Relaxed structures from a DFT study of these cases:
- MoO2Cl2 adsorbed on a full inhibitor layer of butylphosphonic acid (bound by BuPO3H2 → PC4H10O3* + ½ H2; 5.4 per nm²) on bare Co(0001)
- the reaction [C4H9O3P]H* + MoO2Cl2 → [C4H9O3P]MoOCl2(OH)* at a full inhibitor layer of butylphosphonic acid (bound by BuPO3H2 → PC4H10O3* + ½ H2; 5.4 per nm²) on bare Co(0001)
- the reaction MoO2Cl2 → MoOCl2* + O* at a full inhibitor layer of butylphosphonic acid (bound by BuPO3H2 → PC4H10O3* + ½ H2; 5.4 per nm²) on bare Co(0001)
- the reaction MoO2Cl2 → MoO2Cl* + Cl* at a full inhibitor layer of butylphosphonic acid (bound by BuPO3H2 → PC4H10O3* + ½ H2; 5.4 per nm²) on bare Co(0001)
- MoO2Cl2 adsorbed on a full inhibitor layer of butylphosphonic acid (bound by BuPO3H2 → PC4H10O3* + ½ H2; 5.4 per nm²), less one molecule per cell, on bare Co(0001)
- the reaction MoO2Cl2 → MoOCl2* + O* at a full inhibitor layer of butylphosphonic acid (bound by BuPO3H2 → PC4H10O3* + ½ H2; 5.4 per nm²), less one molecule per cell, on bare Co(0001)
- the reaction [C4H9O3P]H* + MoO2Cl2 → [C4H9O3P]MoOCl2(OH)* at a full inhibitor layer of butylphosphonic acid (bound by BuPO3H2 → PC4H10O3* + ½ H2; 5.4 per nm²), less one molecule per cell, on bare Co(0001)

They can include metastable forms and reference structures, such as a clean host or a free molecule. Learned potentials proposed many of the starting structures, and made any amorphous part.

A slab (C28Cl2Co112H70MoO23P7, net moment 201.7 μB), relaxed in r2SCAN+rVV10 with the first 56 atoms held:
243
Lattice="13.0347 0 0 -6.5174 11.2884 0 0 0 30" pbc="T T F"
Co 3.724 0.537 6
Co 10.242 0.537 6
Co -0.466 1.344 6
Co 6.052 1.344 6
Co 1.862 2.15 6
Co 8.38 2.15 6
Co 4.19 2.957 6
Co 10.707 2.957 6
Co 0 3.763 6
Co 6.517 3.763 6
Co 2.328 4.569 6
Co 8.845 4.569 6
Co -1.862 5.375 6
Co 4.655 5.375 6
Co 0.465 6.182 6
Co 6.983 6.182 6
Co -3.724 6.988 6
Co 2.793 6.988 6
Co -1.397 7.794 6
Co 5.121 7.794 6
Co 0.931 8.601 6
Co 7.448 8.601 6
Co -3.259 9.407 6
Co 3.259 9.407 6
Co -0.931 10.213 6
Co 5.586 10.213 6
Co -5.121 11.02 6
Co 1.397 11.02 6
Co 5.121 0.269 8.001
Co 11.638 0.269 8.001
Co 0.931 1.075 8.001
Co 7.448 1.075 8.001
Co 3.259 1.881 8.001
Co 9.776 1.881 8.001
Co -0.931 2.688 8.001
Co 5.586 2.688 8.001
Co 1.397 3.494 8.001
Co 7.914 3.494 8.001
Co 3.724 4.3 8.001
Co 10.242 4.3 8.001
Co -0.465 5.107 8.001
Co 6.052 5.107 8.001
Co 1.862 5.913 8.001
Co 8.38 5.913 8.001
Co -2.328 6.719 8.001
Co 4.19 6.719 8.001
Co 0 7.526 8.001
Co 6.517 7.526 8.001
Co -4.19 8.332 8.001
Co 2.328 8.332 8.001
Co -1.862 9.138 8.001
Co 4.655 9.138 8.001
Co 0.466 9.945 8.001
Co 6.983 9.945 8.001
Co -3.724 10.751 8.001
Co 2.793 10.751 8.001
Co 10.254 0.543 10.027
Co -0.463 1.37 10.029
Co 6.069 1.358 10.039
Co 1.874 2.18 10.043
Co 2.808 6.991 10.034
Co -1.386 7.805 10.022
Co 5.129 7.819 10.041
Co 7.471 8.626 10.033
Co -3.236 9.441 10.035
Co 3.736 0.534 10.063
Co 8.384 2.181 10.055
Co 4.202 2.988 10.054
Co 10.731 2.977 10.059
Co 0.021 3.775 10.137
Co 6.541 3.782 10.082
Co 2.342 4.566 10.096
Co 8.851 4.576 10.111
Co -1.833 5.381 10.078
Co 4.676 5.361 10.082
Co 0.464 6.173 10.072
Co 7.005 6.177 10.052
Co -3.717 6.992 10.052
Co 0.944 8.626 10.056
Co 3.284 9.412 10.057
Co -0.897 10.234 10.058
Co 5.61 10.201 10.083
Co -5.102 11.011 10.077
Co 1.403 11.014 10.081
Co 11.669 0.252 11.915
Co 0.935 1.081 11.888
Co 3.269 1.905 11.921
Co 9.784 1.889 11.927
Co 5.58 2.69 11.948
Co 4.231 6.734 11.914
Co 6.579 7.534 11.889
Co -4.162 8.372 11.928
Co -1.865 9.157 11.928
Co 5.163 0.321 11.98
Co 7.515 1.085 11.983
Co 10.256 4.333 12.003
Co 6.093 5.168 12.049
Co 1.879 5.962 11.961
Co -2.298 6.774 11.956
Co 0.007 7.566 11.959
Co 2.321 8.336 11.962
Co 2.836 10.777 11.969
Co -0.97 2.651 12.067
Co 1.394 3.474 12.114
Co 7.872 3.484 12.074
Co 3.71 4.333 12.095
Co -0.474 5.099 12.098
Co 8.459 5.958 12.071
Co 4.622 9.107 12.085
Co 6.988 9.939 12.082
Co 0.433 9.957 12.079
Co -3.72 10.78 12.083
O 8.768 0.557 13.632
O 1.27 7.183 13.554
O 9.57 5.271 13.73
O 5.065 1.06 13.836
O 2.749 0.031 14.03
O 5.928 5.702 14.024
O 6.849 10.052 14.011
O -1.004 2.279 14.083
O 1.403 3.056 14.055
O 7.917 3.434 14.141
O 3.674 4.549 14.131
O -0.463 5.433 14.084
O 0.527 10.088 14.127
O 4.627 8.842 14.151
P 4.082 0.298 14.733
H 10.864 2.913 14.725
P 0.584 6.35 14.683
H 6.409 7.015 14.691
P 1.659 10.924 14.728
H 1.39 0.512 14.821
H 6.591 3.421 14.814
P 9.04 4.265 14.779
H 3.434 9.525 14.78
H -0.87 10.107 14.774
P 0.307 2.42 14.893
P 4.97 4.851 14.878
H 2.36 5.076 14.889
P 5.964 9.162 14.861
O 6.711 7.825 15.207
O -1.801 10.209 15.154
O 10.161 3.35 15.332
O 5.694 3.53 15.291
O 0.779 1.025 15.42
H -0.921 7.988 15.44
O 2.752 10.019 15.358
O 1.711 5.597 15.458
H 6.86 1.305 15.729
H 3.182 2.086 15.931
C -0.09 7.453 15.908
H 7.694 5.796 16.005
C 7.64 0.636 16.102
H 3.953 6.561 16.117
H 0.696 8.188 16.115
C 3.802 1.233 16.228
H -0.634 4.145 16.188
H 5.158 10.911 16.164
C 8.513 5.121 16.259
H 8.502 1.265 16.355
C -0.045 3.263 16.435
C 4.597 5.721 16.393
C 5.653 9.97 16.422
H 4.769 1.653 16.513
H 9.355 5.765 16.539
H 0.91 3.617 16.835
H 5.532 6.152 16.764
H 6.627 10.246 16.835
H 11.374 1.94 17.018
H -1.412 6.136 16.995
H 3.962 8.722 16.975
H 7.287 3.571 17.137
H 3.127 4.272 17.057
H -0.252 10.565 17.069
H -4.265 11.271 17.083
C -0.545 6.774 17.2
C 0.652 11.128 17.321
C 3.18 0.47 17.395
C 8.14 4.193 17.422
C 4.828 9.193 17.448
C -0.776 2.402 17.469
C 3.94 4.871 17.48
H 8.972 3.513 17.629
H 0.244 6.114 17.577
H 1.415 10.393 17.596
H -2.661 10.961 17.717
H -0.127 1.583 17.794
H 4.673 4.161 17.878
H 5.432 8.383 17.871
H -1.681 8.465 17.891
H 3.778 10.943 18.083
H 6.184 1.528 18.212
H 2.249 2.226 18.19
H 2.662 6.442 18.168
H -1.867 4.041 18.325
C -0.9 7.796 18.272
C 6.891 0.746 18.513
H 6.998 5.695 18.454
H -0.023 8.425 18.461
C 2.888 1.414 18.556
C 3.395 5.748 18.599
Cl -4.654 8.571 18.556
C 4.338 10.124 18.552
C -1.209 3.234 18.671
C 7.792 4.975 18.683
H 7.814 1.269 18.786
H 3.822 1.892 18.876
H 8.662 5.572 18.982
H 4.205 6.364 19
H 5.199 10.591 19.044
H -0.332 3.727 19.105
H 2.59 8.974 19.121
H 10.232 1.918 19.326
H 1.269 0.28 19.446
H 1.919 4.349 19.359
H -2.248 6.539 19.415
H -1.112 10.778 19.473
H 6.457 3.52 19.58
C -1.352 7.146 19.57
C 3.467 9.432 19.589
C 2.219 0.736 19.739
C 11.12 2.408 19.736
C 2.756 4.951 19.725
C -0.173 11.283 19.717
C 7.354 4.088 19.839
H -0.574 6.492 19.972
H 11.774 1.624 20.125
H 8.135 3.372 20.105
H 4.015 8.64 20.104
H 0.532 10.52 20.057
H -3.67 11.229 20.148
H 3.477 4.268 20.182
H -1.591 7.892 20.329
H 3.116 10.14 20.343
O 6.039 7.193 20.364
H 2.013 1.444 20.543
H 2.379 5.608 20.511
H 6.153 0.669 20.553
H 10.803 3.028 20.577
Mo 7.336 8.262 20.558
H 7.125 4.683 20.724
O 6.776 9.744 21.138
Cl -4.183 7.363 21.986

A slab (C28Co112H70O21P7, net moment 201.9 μB), relaxed in r2SCAN+rVV10 with the first 56 atoms held:
238
Lattice="13.0347 0 0 -6.5174 11.2884 0 0 0 27.5" pbc="T T F"
Co 3.724 0.537 6
Co 10.242 0.537 6
Co -0.466 1.344 6
Co 6.052 1.344 6
Co 1.862 2.15 6
Co 8.38 2.15 6
Co 4.19 2.957 6
Co 10.707 2.957 6
Co 0 3.763 6
Co 6.517 3.763 6
Co 2.328 4.569 6
Co 8.845 4.569 6
Co -1.862 5.375 6
Co 4.655 5.375 6
Co 0.465 6.182 6
Co 6.983 6.182 6
Co -3.724 6.988 6
Co 2.793 6.988 6
Co -1.397 7.794 6
Co 5.121 7.794 6
Co 0.931 8.601 6
Co 7.448 8.601 6
Co -3.259 9.407 6
Co 3.259 9.407 6
Co -0.931 10.213 6
Co 5.586 10.213 6
Co -5.121 11.02 6
Co 1.397 11.02 6
Co 5.121 0.269 8.001
Co 11.638 0.269 8.001
Co 0.931 1.075 8.001
Co 7.448 1.075 8.001
Co 3.259 1.881 8.001
Co 9.776 1.881 8.001
Co -0.931 2.688 8.001
Co 5.586 2.688 8.001
Co 1.397 3.494 8.001
Co 7.914 3.494 8.001
Co 3.724 4.3 8.001
Co 10.242 4.3 8.001
Co -0.465 5.107 8.001
Co 6.052 5.107 8.001
Co 1.862 5.913 8.001
Co 8.38 5.913 8.001
Co -2.328 6.719 8.001
Co 4.19 6.719 8.001
Co 0 7.526 8.001
Co 6.517 7.526 8.001
Co -4.19 8.332 8.001
Co 2.328 8.332 8.001
Co -1.862 9.138 8.001
Co 4.655 9.138 8.001
Co 0.466 9.945 8.001
Co 6.983 9.945 8.001
Co -3.724 10.751 8.001
Co 2.793 10.751 8.001
Co 10.254 0.542 10.027
Co -0.462 1.37 10.031
Co 6.068 1.356 10.039
Co 1.874 2.18 10.044
Co -3.715 6.994 10.049
Co 2.808 6.99 10.034
Co -1.383 7.806 10.024
Co 5.129 7.818 10.039
Co 7.471 8.627 10.035
Co -3.236 9.441 10.037
Co 3.737 0.534 10.065
Co 8.383 2.182 10.054
Co 4.201 2.989 10.052
Co 10.733 2.977 10.058
Co 0.021 3.774 10.136
Co 6.543 3.786 10.081
Co 2.342 4.567 10.097
Co 8.852 4.576 10.106
Co -1.831 5.382 10.074
Co 4.677 5.361 10.084
Co 0.465 6.174 10.076
Co 7.004 6.177 10.052
Co 0.942 8.627 10.057
Co 3.284 9.414 10.059
Co -0.897 10.236 10.062
Co 5.611 10.201 10.084
Co -5.102 11.011 10.075
Co 1.404 11.015 10.082
Co 11.667 0.253 11.915
Co 0.936 1.076 11.888
Co 3.274 1.904 11.92
Co 9.784 1.891 11.925
Co 5.588 2.697 11.937
Co 4.228 6.734 11.915
Co 6.575 7.533 11.888
Co -4.162 8.369 11.926
Co -1.862 9.155 11.93
Co 5.163 0.326 11.99
Co 7.513 1.089 11.983
Co 10.26 4.332 11.993
Co 1.88 5.961 11.965
Co -2.297 6.773 11.952
Co 0.01 7.564 11.967
Co 2.322 8.339 11.956
Co 2.833 10.781 11.971
Co -0.97 2.648 12.068
Co 1.394 3.468 12.109
Co 7.879 3.489 12.07
Co 3.709 4.328 12.092
Co -0.471 5.096 12.095
Co 6.091 5.169 12.057
Co 8.458 5.961 12.06
Co 4.619 9.109 12.083
Co 6.983 9.933 12.085
Co 0.437 9.957 12.076
Co -3.72 10.774 12.076
O 8.763 0.562 13.642
O 1.266 7.168 13.573
O 9.594 5.288 13.713
O 5.059 1.001 13.872
O 6.855 10.001 14.029
O -3.777 11.249 14.045
O -1.017 2.269 14.104
O 1.403 3.023 14.061
O 3.664 4.502 14.149
O -0.455 5.399 14.1
O 5.919 5.661 14.057
O 0.544 10.071 14.147
O 7.943 3.453 14.16
O 4.594 8.858 14.17
P 4.078 0.213 14.737
P 0.586 6.326 14.691
H 6.35 6.981 14.71
P 1.654 10.937 14.74
H 1.379 0.474 14.818
H 10.869 2.939 14.755
H 6.611 3.386 14.812
P 9.062 4.301 14.774
H 3.425 9.55 14.818
H -0.859 10.042 14.766
P 0.305 2.39 14.893
P 4.967 4.783 14.883
H 2.36 5.055 14.906
P 5.94 9.143 14.87
O -1.798 10.117 15.134
O 6.64 7.787 15.245
O 5.698 3.456 15.268
O 0.771 0.989 15.419
O 10.181 3.402 15.362
H -0.959 7.924 15.445
O 2.755 10.06 15.403
O 1.716 5.581 15.478
H 6.829 1.323 15.7
H 7.773 5.934 15.915
C -0.107 7.425 15.914
H 3.15 1.944 16.013
C 7.616 0.675 16.092
H 0.653 8.191 16.105
H -0.589 4.128 16.201
C 8.547 5.228 16.217
H 3.968 6.459 16.198
H 5.141 10.887 16.199
C 3.783 1.087 16.269
H 8.471 1.321 16.33
C -0.031 3.225 16.446
C 4.61 5.605 16.433
C 5.649 9.95 16.442
H 9.421 5.836 16.481
H 4.74 1.5 16.594
H 5.553 6.011 16.808
H 6.626 10.234 16.843
H 0.929 3.544 16.862
H 11.353 1.926 16.982
H -1.333 6.032 17.018
H 3.993 8.659 16.985
H -4.258 11.017 16.977
H 7.208 3.811 17.149
H 3.086 4.205 17.068
H -0.28 10.639 17.096
C -0.53 6.749 17.218
C 0.631 11.198 17.331
C 3.15 0.232 17.364
C 8.102 4.384 17.412
C -0.806 2.379 17.458
C 3.957 4.716 17.49
C 4.846 9.147 17.464
H 0.306 6.17 17.626
H 1.387 10.458 17.616
H 8.88 3.653 17.659
H -2.669 10.73 17.658
H -0.181 1.552 17.81
H 4.659 3.932 17.795
H -1.862 8.312 17.857
H 5.471 8.349 17.881
H 3.731 10.847 18.127
H 6.181 1.621 18.211
H 2.103 1.875 18.257
H -1.916 4.026 18.262
C -1 7.762 18.255
H 7.076 6.016 18.375
H 2.837 6.318 18.361
H -0.21 8.505 18.409
C 6.889 0.839 18.511
C 2.766 1.064 18.58
C -1.271 3.223 18.639
C 7.811 5.245 18.638
C 4.327 10.046 18.58
C 3.52 5.531 18.701
H 7.818 1.362 18.766
H 8.72 5.786 18.922
H 3.662 1.548 18.986
H -0.407 3.721 19.095
H 4.392 6.045 19.122
H 2.621 8.832 19.142
H 5.173 10.542 19.072
H 10.142 1.925 19.258
H -5.346 11.063 19.274
H 1.96 4.186 19.372
H -2.143 6.367 19.462
H -1.105 10.887 19.503
H 6.375 3.907 19.561
C -1.352 7.111 19.584
C 3.491 9.301 19.61
C 6.356 0.102 19.732
C 2.082 0.241 19.661
C 11.02 2.413 19.691
C 7.302 4.428 19.817
C 2.846 4.687 19.772
H -0.485 6.596 20.007
H -3.783 10.726 20.015
H 11.658 1.628 20.105
H 8.032 3.67 20.112
H 3.519 3.912 20.147
H 4.07 8.509 20.091
H 0.546 10.626 20.066
H -1.695 7.846 20.315
H 3.13 9.972 20.393
H 1.805 0.852 20.521
H 10.682 3.041 20.518
H 6.179 0.783 20.567
H 2.53 5.296 20.622
H 7.102 5.057 20.687

A slab (C28Cl2Co112H70MoO23P7, net moment 202.4 μB), relaxed in r2SCAN+rVV10 with the first 56 atoms held:
243
Lattice="13.0347 0 0 -6.5174 11.2884 0 0 0 30" pbc="T T F"
Co 3.724 0.537 6
Co 10.242 0.537 6
Co -0.466 1.344 6
Co 6.052 1.344 6
Co 1.862 2.15 6
Co 8.38 2.15 6
Co 4.19 2.957 6
Co 10.707 2.957 6
Co 0 3.763 6
Co 6.517 3.763 6
Co 2.328 4.569 6
Co 8.845 4.569 6
Co -1.862 5.375 6
Co 4.655 5.375 6
Co 0.465 6.182 6
Co 6.983 6.182 6
Co -3.724 6.988 6
Co 2.793 6.988 6
Co -1.397 7.794 6
Co 5.121 7.794 6
Co 0.931 8.601 6
Co 7.448 8.601 6
Co -3.259 9.407 6
Co 3.259 9.407 6
Co -0.931 10.213 6
Co 5.586 10.213 6
Co -5.121 11.02 6
Co 1.397 11.02 6
Co 5.121 0.269 8.001
Co 11.638 0.269 8.001
Co 0.931 1.075 8.001
Co 7.448 1.075 8.001
Co 3.259 1.881 8.001
Co 9.776 1.881 8.001
Co -0.931 2.688 8.001
Co 5.586 2.688 8.001
Co 1.397 3.494 8.001
Co 7.914 3.494 8.001
Co 3.724 4.3 8.001
Co 10.242 4.3 8.001
Co -0.465 5.107 8.001
Co 6.052 5.107 8.001
Co 1.862 5.913 8.001
Co 8.38 5.913 8.001
Co -2.328 6.719 8.001
Co 4.19 6.719 8.001
Co 0 7.526 8.001
Co 6.517 7.526 8.001
Co -4.19 8.332 8.001
Co 2.328 8.332 8.001
Co -1.862 9.138 8.001
Co 4.655 9.138 8.001
Co 0.466 9.945 8.001
Co 6.983 9.945 8.001
Co -3.724 10.751 8.001
Co 2.793 10.751 8.001
Co 3.706 0.575 10.032
Co -0.472 1.368 10.049
Co 6.062 1.382 10.032
Co 2.376 4.554 10.044
Co 0.465 6.15 10.048
Co 7.002 6.188 10.01
Co -3.701 7.008 10.006
Co 2.811 7.021 10.007
Co -1.383 7.817 9.991
Co 5.134 7.823 10.044
Co 7.464 8.623 10.017
Co 3.275 9.414 10.046
Co -5.105 11.03 10.038
Co 10.247 0.56 10.052
Co 1.882 2.184 10.06
Co 8.38 2.158 10.109
Co 10.712 2.947 10.072
Co 4.226 2.974 10.145
Co -0.006 3.773 10.147
Co 6.551 3.767 10.095
Co 8.868 4.549 10.074
Co -1.822 5.371 10.075
Co 4.652 5.366 10.073
Co 0.93 8.619 10.092
Co -3.244 9.437 10.064
Co -0.889 10.227 10.055
Co 5.579 10.217 10.075
Co 1.39 10.997 10.098
Co 5.078 0.282 11.855
Co 0.953 1.113 11.9
Co 6.09 5.169 11.935
Co 1.947 5.925 11.855
Co 8.41 5.939 11.886
Co -2.32 6.724 11.885
Co -0.031 7.427 11.916
Co 6.511 7.555 11.922
Co 2.837 10.795 11.941
Co 11.715 0.269 12.015
Co 7.392 1.03 11.972
Co 9.742 1.854 12.047
Co 1.416 3.549 12.009
Co 10.317 4.327 11.986
Co 4.228 6.757 11.956
Co -4.217 8.319 12.006
Co 2.341 8.315 11.991
Co -1.82 9.117 11.952
Co 4.605 9.151 12.044
Co 6.99 9.963 11.957
Co -3.749 10.775 12.028
Co 3.264 1.917 12.056
Co -0.949 2.659 12.053
Co 5.658 2.712 12.082
Co 7.971 3.544 12.135
Co 3.768 4.341 12.157
Co 0.434 9.899 12.397
Co -0.405 5.115 12.531
O 5.568 6.513 13.559
O 6.365 10.974 13.648
O 1.331 8.417 13.72
O 9.642 0.737 13.844
O -1.329 9.43 13.805
O 0.993 4.106 13.941
O -2.531 4.839 13.923
O 0.752 11.262 13.928
O -0.467 6.665 13.963
Cl 8.566 7.162 14.032
O -3.913 10.766 14.026
O 3.347 1.943 14.06
O -0.855 2.442 14.13
O 5.775 2.569 14.073
Mo -3.107 9.24 14.105
O 8.177 3.856 14.19
O 3.926 4.753 14.198
O 4.581 9.301 14.176
H 1.682 5.43 14.633
H 5.863 0.144 14.708
P 5.005 5.666 14.74
P 0.691 7.376 14.666
P 8.548 0.188 14.769
H 2.193 1.883 14.766
H 7.034 8.333 14.826
H 3.288 9.708 14.846
P 5.753 10.096 14.752
P 4.657 1.926 14.86
H 10.928 2.599 14.888
P 0.323 3.063 14.878
P 9.5 4.197 14.883
H 6.838 4.405 14.875
O 1.775 6.319 15.076
O 5.066 0.449 15.219
O 1.314 1.986 15.355
O 6.203 4.944 15.443
O 6.818 9.114 15.37
O 2.565 10.155 15.403
O 10.171 2.92 15.489
H 3.743 7.439 15.667
H 11.16 0.539 15.908
H 7.442 1.939 15.901
H -0.444 8.971 15.965
H -0.89 4.684 16.104
H 8.505 5.985 16.122
C 4.482 6.748 16.069
C 8.092 1.122 16.23
C 0.302 8.206 16.19
C 5.393 11.088 16.191
H 3.621 3.451 16.308
H 5.37 7.332 16.331
H -0.193 0.346 16.378
C -0.131 3.945 16.37
C 9.198 5.182 16.361
H 1.229 8.735 16.429
C 4.304 2.617 16.476
Cl -3.083 8.794 16.451
H 9.006 1.585 16.595
H 0.775 4.51 16.62
H -2.89 5.669 16.619
H 5.229 3.042 16.874
H 2.867 1.07 16.975
H 3.077 5.423 17.03
H 0.013 11.115 17.037
H 7.751 3.849 17.249
H -1.09 6.87 17.156
H 4.126 9.636 17.173
H -1.453 2.544 17.344
C 3.948 6.027 17.304
C 7.465 0.294 17.358
C -0.135 7.355 17.376
C 4.969 10.285 17.422
C 3.692 1.607 17.452
C -0.549 3.108 17.577
C 8.642 4.407 17.554
H 0.598 6.564 17.566
H 1.631 10.773 17.633
H 4.433 0.846 17.711
H 4.705 5.337 17.692
H 5.793 9.634 17.731
H 0.237 2.38 17.804
H 9.37 3.669 17.906
H 2.803 7.704 17.998
H 10.32 0.607 18.233
H 6.527 1.98 18.31
H 7.554 6.096 18.3
H 2.475 3.082 18.431
C 3.547 7.005 18.4
H -0.944 9.067 18.366
H -1.533 4.763 18.529
C 7.208 1.167 18.583
C -0.284 8.231 18.615
C 4.57 11.194 18.579
C 3.182 2.292 18.713
C 8.264 5.355 18.686
H 4.414 7.612 18.677
C -0.802 3.991 18.793
H 11.947 0.517 18.869
H 8.146 1.652 18.88
H 0.692 8.669 18.858
H 0.121 4.527 19.043
H 9.151 5.922 18.993
H 1.664 0.821 19.186
H 4.015 2.8 19.217
H 2.114 5.704 19.376
H 3.168 9.835 19.523
H -0.829 11.207 19.5
H 6.749 4.105 19.604
C 2.989 6.307 19.631
H -1.825 7.084 19.61
C 2.512 1.316 19.67
C 6.634 0.397 19.763
H 10.806 2.7 19.793
C -0.835 7.493 19.825
C 4.05 10.428 19.786
C 7.663 4.637 19.885
H 3.207 0.534 19.983
C -1.291 3.219 20.009
H 3.732 5.635 20.07
H -0.187 6.663 20.118
H 0.802 10.899 20.091
H 4.805 9.739 20.172
H -0.562 2.466 20.32
H 8.358 3.9 20.295
H 2.688 7.023 20.399
H 6.451 1.057 20.614
H 2.144 1.817 20.567
H 3.769 11.104 20.596
H 7.41 5.336 20.685
H -0.931 8.161 20.684
H -1.467 3.886 20.856
